Relaxed structures from a DFT study of interstitial N at the threading edge (a-type) dislocation in AlN (P63mc)

They can include metastable forms and reference structures, such as a clean host or a free molecule. Learned potentials proposed many of the starting structures, and made any amorphous part.

The defect in the perfect supercell (Al336N337, charge +2, net moment 1 μB), relaxed in r2SCAN:
673
Lattice="17.088 -18.8346 0 20.1949 18.8346 0 0 0 9.9566" pbc="T T T"
Al 17.082 -11.607 0.006
Al 20.24 -11.595 -0.001
Al 3.129 1.776 0.002
Al 17.109 -17.415 0.077
Al 15.261 -14.125 0.126
Al 18.905 -14.161 0.169
N 17.095 -17.044 1.897
N 21.752 -14.351 1.894
N 10.871 -11.658 1.888
N 17.09 -11.651 1.902
N 20.198 -11.653 1.896
N 23.302 -11.66 1.893
N 13.975 -11.649 1.891
N 9.318 -8.969 1.883
N 12.421 -8.962 1.887
N 15.532 -8.962 1.891
N 18.644 -8.963 1.894
N 21.753 -8.965 1.89
N 24.856 -8.97 1.885
N 7.766 -6.281 1.882
N 10.87 -6.275 1.883
N 13.979 -6.274 1.885
N 17.088 -6.274 1.887
N 20.198 -6.275 1.886
N 23.305 -6.277 1.884
N 26.41 -6.28 1.882
N 29.516 -6.282 1.88
N 6.214 -3.593 1.882
N 9.319 -3.588 1.882
N 12.426 -3.586 1.882
N 15.534 -3.586 1.883
N 18.643 -3.586 1.882
N 21.751 -3.587 1.882
N 24.858 -3.588 1.881
N 27.964 -3.59 1.88
N 31.07 -3.593 1.88
N 1.557 -0.913 1.879
N 4.661 -0.904 1.886
N 7.767 -0.899 1.885
N 10.874 -0.897 1.882
N 13.981 -0.897 1.881
N 17.089 -0.897 1.88
N 20.196 -0.897 1.88
N 23.304 -0.898 1.88
N 26.411 -0.899 1.88
N 29.518 -0.9 1.882
N 32.625 -0.902 1.883
N 35.732 -0.91 1.877
N 3.114 1.79 1.895
N 6.216 1.792 1.892
N 9.321 1.793 1.885
N 12.428 1.793 1.881
N 15.535 1.792 1.88
N 18.642 1.792 1.879
N 21.75 1.791 1.879
N 24.857 1.791 1.879
N 27.964 1.791 1.881
N 31.071 1.792 1.886
N 34.177 1.791 1.887
N 7.769 4.484 1.889
N 10.875 4.483 1.883
N 13.981 4.482 1.88
N 17.088 4.481 1.879
N 20.195 4.481 1.878
N 23.302 4.48 1.879
N 26.409 4.481 1.881
N 29.515 4.483 1.884
N 32.621 4.487 1.886
N 9.321 7.173 1.885
N 12.427 7.172 1.881
N 15.534 7.17 1.879
N 18.641 7.169 1.878
N 21.748 7.169 1.878
N 24.855 7.17 1.879
N 27.961 7.172 1.882
N 10.874 9.863 1.882
N 13.98 9.86 1.879
N 17.087 9.858 1.878
N 20.195 9.858 1.878
N 23.302 9.858 1.879
N 26.408 9.86 1.881
N 15.534 12.548 1.879
N 18.641 12.546 1.879
N 21.749 12.545 1.879
N 24.856 12.547 1.881
N 17.088 15.236 1.88
N 20.196 15.234 1.881
N 23.304 15.233 1.882
N 15.524 -14.334 1.956
N 18.669 -14.334 1.995
Al 13.936 -15.269 2.503
Al 20.247 -15.271 2.524
Al 17.093 -15.246 2.527
Al 12.412 -12.548 2.484
Al 15.529 -12.494 2.518
Al 18.649 -12.497 2.532
Al 21.763 -12.55 2.49
Al 10.865 -9.859 2.477
Al 23.31 -9.859 2.48
Al 26.413 -9.866 2.474
Al 13.971 -9.839 2.484
Al 17.088 -9.833 2.488
Al 20.204 -9.841 2.487
Al 9.318 -7.174 2.473
Al 12.423 -7.161 2.476
Al 15.533 -7.157 2.478
Al 18.645 -7.157 2.479
Al 21.754 -7.163 2.477
Al 24.859 -7.172 2.473
Al 27.963 -7.178 2.471
Al 4.668 -4.501 2.472
Al 7.771 -4.49 2.472
Al 10.874 -4.48 2.473
Al 13.981 -4.475 2.473
Al 17.089 -4.474 2.474
Al 20.197 -4.475 2.473
Al 23.304 -4.48 2.472
Al 26.408 -4.486 2.471
Al 29.512 -4.492 2.47
Al 3.123 -1.82 2.477
Al 6.225 -1.805 2.474
Al 9.326 -1.796 2.473
Al 12.431 -1.791 2.472
Al 15.536 -1.789 2.471
Al 18.643 -1.789 2.47
Al 21.749 -1.791 2.47
Al 24.854 -1.794 2.47
Al 27.958 -1.799 2.47
Al 31.061 -1.806 2.471
Al 34.163 -1.818 2.474
Al 1.596 0.862 2.488
Al 4.683 0.88 2.483
Al 7.78 0.891 2.477
Al 10.881 0.896 2.473
Al 13.984 0.898 2.47
Al 17.09 0.898 2.469
Al 20.195 0.897 2.469
Al 23.3 0.895 2.469
Al 26.404 0.893 2.47
Al 29.506 0.89 2.473
Al 32.606 0.881 2.477
Al 35.696 0.865 2.482
Al 6.235 3.583 2.485
Al 9.331 3.585 2.476
Al 12.432 3.586 2.471
Al 15.537 3.586 2.469
Al 18.642 3.585 2.468
Al 21.747 3.584 2.468
Al 24.851 3.584 2.469
Al 27.953 3.583 2.472
Al 31.051 3.583 2.479
Al 7.777 6.279 2.479
Al 10.879 6.276 2.473
Al 13.983 6.274 2.47
Al 17.088 6.273 2.468
Al 20.194 6.272 2.468
Al 23.299 6.272 2.469
Al 26.403 6.274 2.471
Al 29.505 6.278 2.475
Al 12.429 8.964 2.47
Al 15.534 8.961 2.469
Al 18.64 8.959 2.468
Al 21.747 8.959 2.468
Al 24.853 8.961 2.47
Al 27.958 8.966 2.472
Al 17.085 11.646 2.469
Al 20.194 11.645 2.469
Al 23.303 11.646 2.47
Al 13.978 11.65 2.469
Al 26.41 11.651 2.471
Al 15.528 14.334 2.47
Al 18.639 14.33 2.471
Al 21.752 14.329 2.471
Al 20.197 17.013 2.475
N 13.963 -15.256 4.385
N 20.215 -15.261 4.404
N 12.428 -12.558 4.382
N 21.746 -12.56 4.39
N 15.531 -12.531 4.396
N 18.643 -12.534 4.41
N 10.874 -9.866 4.375
N 13.978 -9.855 4.381
N 17.087 -9.858 4.386
N 20.196 -9.86 4.385
N 23.301 -9.867 4.379
N 26.407 -9.868 4.373
N 9.322 -7.177 4.372
N 12.427 -7.169 4.374
N 15.534 -7.169 4.377
N 18.642 -7.17 4.378
N 21.749 -7.172 4.376
N 24.855 -7.177 4.373
N 27.961 -7.179 4.37
N 4.666 -4.495 4.37
N 7.77 -4.488 4.371
N 10.875 -4.483 4.372
N 13.981 -4.481 4.372
N 17.089 -4.48 4.373
N 20.196 -4.482 4.372
N 23.303 -4.484 4.371
N 26.409 -4.487 4.37
N 29.514 -4.489 4.369
N 3.116 -1.81 4.373
N 6.218 -1.8 4.373
N 9.322 -1.795 4.372
N 12.428 -1.793 4.371
N 15.535 -1.792 4.37
N 18.642 -1.792 4.37
N 21.749 -1.793 4.369
N 24.856 -1.795 4.369
N 27.962 -1.797 4.37
N 31.068 -1.799 4.371
N 34.171 -1.808 4.371
N 1.577 0.87 4.367
N 4.665 0.889 4.382
N 7.769 0.894 4.376
N 10.875 0.896 4.372
N 13.981 0.897 4.37
N 17.088 0.897 4.369
N 20.196 0.896 4.368
N 23.303 0.895 4.368
N 26.41 0.894 4.37
N 29.516 0.893 4.372
N 32.623 0.891 4.377
N 35.711 0.872 4.363
N 6.217 3.584 4.384
N 9.322 3.585 4.375
N 12.428 3.586 4.371
N 15.534 3.586 4.368
N 18.641 3.585 4.367
N 21.749 3.585 4.367
N 24.855 3.584 4.369
N 27.962 3.584 4.371
N 31.066 3.584 4.378
N 7.766 6.276 4.378
N 10.873 6.275 4.372
N 13.98 6.275 4.369
N 17.087 6.274 4.367
N 20.195 6.274 4.367
N 23.302 6.274 4.368
N 26.409 6.274 4.37
N 29.516 6.275 4.374
N 12.426 8.965 4.37
N 15.533 8.964 4.368
N 18.641 8.963 4.367
N 21.749 8.963 4.368
N 24.856 8.963 4.369
N 27.963 8.965 4.371
N 13.979 11.653 4.369
N 17.086 11.652 4.368
N 20.195 11.652 4.368
N 23.304 11.652 4.369
N 26.412 11.653 4.37
N 15.531 14.341 4.369
N 18.641 14.341 4.369
N 21.75 14.34 4.37
N 20.196 17.029 4.372
N 17.084 -15.259 4.466
Al 17.091 -17.134 4.9
Al 15.473 -14.314 4.933
Al 18.698 -14.321 4.941
Al 21.775 -14.347 4.989
Al 10.861 -11.654 4.966
Al 23.313 -11.654 4.971
Al 13.957 -11.633 4.978
Al 17.087 -11.63 4.994
Al 20.216 -11.636 4.987
Al 9.314 -8.967 4.962
Al 12.416 -8.954 4.966
Al 18.646 -8.951 4.972
Al 21.759 -8.956 4.969
Al 24.861 -8.966 4.965
Al 15.53 -8.95 4.971
Al 7.767 -6.282 4.96
Al 10.87 -6.272 4.962
Al 13.978 -6.267 4.964
Al 17.089 -6.265 4.965
Al 20.199 -6.268 4.965
Al 23.307 -6.272 4.963
Al 26.411 -6.279 4.96
Al 29.515 -6.285 4.959
Al 6.219 -3.598 4.961
Al 9.322 -3.588 4.961
Al 12.428 -3.583 4.961
Al 15.535 -3.58 4.961
Al 18.643 -3.581 4.961
Al 21.751 -3.583 4.96
Al 24.856 -3.587 4.96
Al 27.96 -3.592 4.959
Al 31.064 -3.599 4.959
Al 1.566 -0.939 4.963
Al 4.672 -0.913 4.966
Al 7.775 -0.902 4.963
Al 10.878 -0.897 4.961
Al 13.983 -0.894 4.96
Al 17.09 -0.894 4.959
Al 20.196 -0.895 4.959
Al 23.302 -0.897 4.959
Al 26.406 -0.9 4.959
Al 29.51 -0.904 4.96
Al 32.613 -0.912 4.962
Al 35.72 -0.937 4.961
Al 3.127 1.775 4.983
Al 6.227 1.787 4.97
Al 9.329 1.792 4.964
Al 12.432 1.793 4.96
Al 15.537 1.794 4.958
Al 18.642 1.793 4.958
Al 21.748 1.792 4.958
Al 24.852 1.791 4.958
Al 27.956 1.79 4.96
Al 31.058 1.787 4.965
Al 34.161 1.779 4.973
Al 7.781 4.485 4.968
Al 10.881 4.483 4.962
Al 13.984 4.482 4.959
Al 17.089 4.481 4.957
Al 20.194 4.48 4.957
Al 23.299 4.48 4.958
Al 26.402 4.481 4.96
Al 29.502 4.483 4.963
Al 32.595 4.489 4.977
Al 9.327 7.175 4.964
Al 12.43 7.172 4.96
Al 15.535 7.169 4.958
Al 18.641 7.168 4.957
Al 21.747 7.168 4.957
Al 24.852 7.169 4.958
Al 27.955 7.173 4.961
Al 10.877 9.863 4.961
Al 13.981 9.858 4.958
Al 17.087 9.855 4.957
Al 20.194 9.854 4.957
Al 23.301 9.855 4.958
Al 26.406 9.859 4.96
Al 15.531 12.542 4.958
Al 18.64 12.539 4.958
Al 21.749 12.539 4.958
Al 24.858 12.542 4.959
Al 17.082 15.223 4.958
Al 20.195 15.22 4.96
Al 23.309 15.222 4.96
N 17.092 -17.131 6.788
N 15.513 -14.333 6.845
Al 17.07 -15.301 6.944
N 18.642 -14.351 6.859
N 21.743 -14.354 6.889
N 10.871 -11.658 6.866
N 17.086 -11.655 6.891
N 20.196 -11.658 6.884
N 23.301 -11.661 6.872
N 13.971 -11.649 6.873
N 9.318 -8.969 6.862
N 12.42 -8.961 6.863
N 15.533 -8.963 6.87
N 18.642 -8.964 6.871
N 21.751 -8.966 6.867
N 24.856 -8.97 6.864
N 7.766 -6.281 6.86
N 10.87 -6.275 6.861
N 13.979 -6.274 6.863
N 17.088 -6.274 6.864
N 20.197 -6.276 6.864
N 23.304 -6.277 6.862
N 26.41 -6.28 6.86
N 29.516 -6.282 6.858
N 6.214 -3.593 6.861
N 9.319 -3.588 6.86
N 12.426 -3.586 6.861
N 15.534 -3.586 6.861
N 18.643 -3.586 6.861
N 21.751 -3.587 6.86
N 24.858 -3.588 6.859
N 27.963 -3.59 6.859
N 31.07 -3.592 6.859
N 1.561 -0.927 6.861
N 4.662 -0.903 6.865
N 7.767 -0.899 6.863
N 10.874 -0.897 6.861
N 13.981 -0.897 6.859
N 17.089 -0.897 6.859
N 20.196 -0.897 6.858
N 23.304 -0.898 6.858
N 26.411 -0.899 6.858
N 29.517 -0.9 6.86
N 32.624 -0.901 6.862
N 35.726 -0.924 6.861
N 3.102 1.789 6.885
N 6.213 1.79 6.869
N 9.32 1.792 6.863
N 12.427 1.793 6.86
N 15.535 1.792 6.858
N 18.642 1.792 6.857
N 21.75 1.791 6.857
N 24.857 1.791 6.858
N 27.964 1.791 6.86
N 31.073 1.791 6.864
N 34.186 1.794 6.878
N 7.766 4.483 6.867
N 10.874 4.482 6.861
N 13.981 4.482 6.858
N 17.088 4.481 6.857
N 20.195 4.48 6.856
N 23.302 4.48 6.857
N 26.409 4.481 6.859
N 29.514 4.483 6.862
N 32.622 4.484 6.878
N 9.32 7.173 6.864
N 12.427 7.171 6.859
N 15.534 7.17 6.857
N 18.641 7.169 6.856
N 21.748 7.169 6.857
N 24.855 7.17 6.858
N 27.961 7.172 6.861
N 10.874 9.863 6.86
N 13.98 9.86 6.858
N 17.087 9.858 6.857
N 20.195 9.857 6.857
N 23.302 9.857 6.857
N 26.408 9.859 6.859
N 15.533 12.546 6.857
N 18.641 12.544 6.857
N 21.749 12.544 6.858
N 24.857 12.545 6.858
N 17.086 15.231 6.857
N 20.196 15.229 6.859
N 23.306 15.229 6.858
Al 27.962 -7.179 7.449
Al 4.669 -4.503 7.449
Al 7.771 -4.49 7.45
Al 23.304 -4.48 7.45
Al 26.408 -4.486 7.449
Al 29.512 -4.492 7.448
Al 3.125 -1.826 7.447
Al 12.43 -1.791 7.45
Al 15.536 -1.789 7.449
Al 18.643 -1.789 7.449
Al 21.749 -1.791 7.448
Al 24.854 -1.794 7.448
Al 27.958 -1.799 7.448
Al 31.061 -1.805 7.449
Al 34.161 -1.823 7.444
Al 1.574 0.85 7.437
Al 13.984 0.898 7.449
Al 17.089 0.898 7.447
Al 20.195 0.897 7.447
Al 23.3 0.895 7.447
Al 26.405 0.893 7.448
Al 35.716 0.854 7.432
Al 12.432 3.586 7.449
Al 15.536 3.585 7.447
Al 18.642 3.585 7.446
Al 21.747 3.584 7.446
Al 24.851 3.583 7.447
Al 27.953 3.583 7.449
Al 13.983 6.274 7.448
Al 17.088 6.273 7.446
Al 20.194 6.272 7.446
Al 23.299 6.272 7.447
Al 26.403 6.274 7.449
Al 12.428 8.964 7.449
Al 15.533 8.961 7.447
Al 18.64 8.959 7.446
Al 21.747 8.959 7.446
Al 24.854 8.961 7.448
Al 27.958 8.966 7.45
Al 13.978 11.649 7.447
Al 17.085 11.646 7.447
Al 20.194 11.644 7.447
Al 23.304 11.645 7.447
Al 26.41 11.65 7.449
Al 15.527 14.332 7.447
Al 18.637 14.328 7.447
Al 21.753 14.328 7.447
Al 20.197 17.008 7.445
Al 20.199 -15.254 7.467
Al 13.968 -15.247 7.458
Al 21.759 -12.551 7.466
Al 12.412 -12.547 7.457
Al 15.52 -12.526 7.452
Al 18.644 -12.541 7.457
Al 10.866 -9.858 7.453
Al 23.308 -9.86 7.456
Al 26.413 -9.866 7.452
Al 13.971 -9.839 7.453
Al 17.087 -9.839 7.465
Al 20.201 -9.845 7.457
Al 9.319 -7.174 7.45
Al 12.422 -7.161 7.452
Al 15.533 -7.157 7.455
Al 18.644 -7.158 7.455
Al 21.753 -7.164 7.453
Al 24.858 -7.173 7.451
Al 10.874 -4.48 7.45
Al 13.981 -4.475 7.451
Al 17.089 -4.474 7.451
Al 20.197 -4.476 7.451
Al 6.225 -1.805 7.452
Al 9.326 -1.796 7.451
Al 4.676 0.883 7.46
Al 7.778 0.891 7.454
Al 10.88 0.896 7.451
Al 29.508 0.889 7.45
Al 32.611 0.885 7.454
Al 6.229 3.581 7.458
Al 9.329 3.585 7.453
Al 31.052 3.582 7.451
Al 7.776 6.278 7.456
Al 10.879 6.276 7.451
Al 29.505 6.278 7.452
N 17.015 -15.715 9.015
N 27.961 -7.179 9.348
N 4.671 -4.501 9.348
N 7.771 -4.488 9.349
N 10.874 -4.48 9.349
N 23.303 -4.482 9.349
N 26.409 -4.487 9.348
N 29.514 -4.489 9.348
N 3.135 -1.829 9.346
N 12.429 -1.792 9.349
N 15.535 -1.791 9.348
N 18.642 -1.791 9.348
N 21.75 -1.793 9.348
N 24.856 -1.795 9.348
N 27.962 -1.797 9.348
N 31.067 -1.798 9.349
N 34.157 -1.821 9.344
N 35.71 0.84 9.348
N 13.982 0.897 9.348
N 17.089 0.897 9.347
N 20.196 0.896 9.346
N 23.303 0.895 9.347
N 26.409 0.894 9.348
N 12.428 3.586 9.349
N 15.535 3.586 9.347
N 18.641 3.585 9.346
N 21.748 3.585 9.346
N 24.855 3.584 9.347
N 27.959 3.583 9.349
N 13.98 6.275 9.347
N 17.087 6.274 9.346
N 20.195 6.274 9.345
N 23.302 6.274 9.346
N 26.409 6.274 9.348
N 12.425 8.964 9.348
N 15.533 8.963 9.346
N 18.641 8.963 9.346
N 21.749 8.962 9.346
N 24.856 8.963 9.347
N 27.963 8.964 9.349
N 13.977 11.652 9.347
N 17.086 11.651 9.346
N 20.195 11.651 9.346
N 23.304 11.65 9.347
N 26.413 11.651 9.348
N 15.527 14.337 9.346
N 18.639 14.338 9.348
N 21.753 14.337 9.348
N 13.981 -15.231 9.372
N 20.188 -15.243 9.383
N 12.423 -12.551 9.362
N 21.747 -12.557 9.37
N 15.495 -12.467 9.359
N 18.657 -12.506 9.37
N 10.873 -9.862 9.354
N 23.301 -9.865 9.357
N 26.407 -9.868 9.352
N 13.968 -9.823 9.353
N 17.088 -9.842 9.364
N 20.2 -9.838 9.357
N 9.321 -7.175 9.35
N 12.423 -7.16 9.351
N 15.535 -7.16 9.354
N 18.642 -7.162 9.355
N 21.751 -7.166 9.353
N 24.855 -7.176 9.351
N 13.981 -4.478 9.35
N 17.089 -4.477 9.351
N 20.196 -4.479 9.35
N 6.221 -1.8 9.351
N 9.323 -1.795 9.35
N 1.596 0.823 9.35
N 4.665 0.892 9.36
N 7.771 0.892 9.354
N 10.875 0.896 9.35
N 29.516 0.892 9.35
N 32.628 0.897 9.354
N 6.225 3.579 9.357
N 9.324 3.584 9.352
N 31.057 3.58 9.351
N 7.767 6.275 9.357
N 10.873 6.275 9.351
N 29.514 6.275 9.352
N 20.198 17.021 9.351
N 17.084 -14.72 9.686
Al 10.852 -11.649 9.946
Al 13.925 -11.578 9.95
Al 9.312 -8.965 9.941
Al 24.863 -8.965 9.943
Al 12.407 -8.938 9.945
Al 15.529 -8.937 9.948
Al 21.765 -8.945 9.948
Al 7.766 -6.282 9.939
Al 10.867 -6.268 9.941
Al 13.977 -6.262 9.942
Al 17.089 -6.26 9.944
Al 20.2 -6.264 9.943
Al 23.309 -6.269 9.941
Al 26.411 -6.279 9.939
Al 29.514 -6.285 9.937
Al 6.221 -3.599 9.939
Al 9.322 -3.587 9.94
Al 12.428 -3.581 9.939
Al 15.535 -3.579 9.94
Al 18.644 -3.579 9.939
Al 21.751 -3.582 9.939
Al 24.857 -3.586 9.938
Al 27.96 -3.592 9.937
Al 31.063 -3.599 9.937
Al 1.592 -0.99 9.941
Al 35.702 -0.985 9.941
Al 4.678 -0.914 9.943
Al 7.777 -0.903 9.942
Al 10.879 -0.897 9.939
Al 13.984 -0.894 9.938
Al 17.09 -0.893 9.937
Al 20.196 -0.894 9.937
Al 23.302 -0.896 9.937
Al 26.406 -0.9 9.937
Al 29.508 -0.905 9.939
Al 32.61 -0.911 9.94
Al 6.231 1.784 9.949
Al 9.33 1.791 9.942
Al 12.432 1.793 9.939
Al 15.537 1.794 9.937
Al 18.642 1.793 9.936
Al 21.748 1.792 9.936
Al 24.852 1.791 9.937
Al 27.955 1.789 9.939
Al 31.056 1.785 9.943
Al 7.786 4.484 9.946
Al 10.882 4.483 9.94
Al 13.984 4.482 9.937
Al 17.089 4.481 9.936
Al 20.194 4.48 9.935
Al 23.299 4.48 9.936
Al 26.401 4.481 9.938
Al 29.496 4.483 9.942
Al 32.565 4.491 9.945
Al 9.329 7.176 9.942
Al 12.431 7.171 9.938
Al 15.535 7.169 9.936
Al 18.641 7.167 9.935
Al 21.747 7.167 9.935
Al 24.851 7.169 9.937
Al 27.953 7.173 9.94
Al 10.877 9.863 9.939
Al 13.98 9.857 9.937
Al 17.087 9.854 9.936
Al 20.194 9.853 9.936
Al 23.301 9.854 9.936
Al 26.406 9.858 9.938
Al 15.53 12.54 9.937
Al 18.639 12.536 9.936
Al 21.75 12.536 9.937
Al 24.859 12.539 9.938
Al 17.076 15.213 9.938
Al 20.196 15.21 9.939
Al 23.317 15.209 9.94
Al 21.801 -14.349 9.953
Al 23.319 -11.651 9.951
Al 18.646 -8.939 9.951
Al 34.163 1.786 9.951
